Simulation summary

Formula; Symmetry; System; Theory; Result
2H-GaSb; -; (0001) biaxial strain, ε_∥ = +1%, ε_⊥ = 0; DFT (PBEsol); lowest Γ-point phonon frequency excluding acoustic modes (imaginary reported as negative) 38.69 cm-1
Ca2TiVO6; P4/mmm; -; PET-OMat-S (machine-learned potential); lowest Γ-point phonon frequency excluding acoustic modes (imaginary reported as negative) -184.7 cm-1
Ta2MoHg; Fm-3m, no. 225; -; PET-OMat-S (machine-learned potential); lowest Γ-point phonon frequency excluding acoustic modes (imaginary reported as negative) 102.5 cm-1
ScInN2; R-3m, no. 166; -; DFT (PBE); "lowest Γ-point phonon frequency excluding acoustic modes (imaginary reported as negative) 124.1 cm-1; ⟨ε_∞⟩ 9.232; zero-frequency electronic refractive index (directional average) 3.038; birefringence Δn (n_e − n_o) -0.073"
NbMo2; I4/mmm, no. 139; -; PET-OMAD-S (machine-learned potential); lowest Γ-point phonon frequency excluding acoustic modes (imaginary reported as negative) 185.5 cm-1
Nb2SSe3; P-6m2, no. 187; -; GFN1-xTB (tight binding); lowest Γ-point phonon frequency excluding acoustic modes (imaginary reported as negative) -39.67 cm-1
CsCl-type RuSi; -; +3% equibiaxial strain in (110); vdW-DF-C09; lowest Γ-point phonon frequency excluding acoustic modes (imaginary reported as negative) 121.4 cm-1
Ba3HfZr2O9; Cmmm, no. 65; -; SevenNet-l3i5 (machine-learned potential); lowest Γ-point phonon frequency excluding acoustic modes (imaginary reported as negative) 71.47 cm-1
Co2Pt2GeSi3; Pm, no. 6; -; PET-OMat-S (machine-learned potential); lowest Γ-point phonon frequency excluding acoustic modes (imaginary reported as negative) 85.00 cm-1
Sr2PbZrO6; Fm-3m, no. 225; at 5 GPa; DFT (PBEsol); lowest Γ-point phonon frequency excluding acoustic modes (imaginary reported as negative) -201.5 cm-1
Ge2SSe; Pmn21, no. 31; -; rev-vdW-DF2; lowest Γ-point phonon frequency excluding acoustic modes (imaginary reported as negative) 34.96 cm-1
Cr3SnP; P-421m, no. 113; -; MACE-MPA-0 (machine-learned potential); lowest Γ-point phonon frequency excluding acoustic modes (imaginary reported as negative) 12.69 cm-1